Calculated properties

compound, case, theory, remark, mean Br-Zr ICOHP for added Br bonded to 1 Zr [eV], "ICOBI bond index of the Br–Zr bonds, averaged over added Br with Zr coordination number 1"
"hydroxylated monoclinic ZrO2(-111) surface bearing 4.5 bridging OH/nm², after 0.8 OH/nm² were substituted by Br", 1.33 nm² supercell, r2SCAN+rVV10, from a provisional projection, -2.81, 0.50